DFT results

With r²SCAN, we obtain for an O atom (bonded to 1 In, 1 Ga and 2 Zn; 3.51 Å from the defect) at an O vacancy (charge 0; the missing O was bonded to 2 In and 2 Zn; nearest metals Zn at 1.7 Å, In at 1.9 Å, In at 2.1 Å, Zn at 2.6 Å and Zn at 3.2 Å) in amorphous InGaZnO₄ quenched at 270 K/ps (remark: such values missed their lab check; a learned potential made the glass) a ¹⁷O quadrupolar coupling constant C_Q of 2.73 MHz and an electric field gradient asymmetry parameter of 0.22.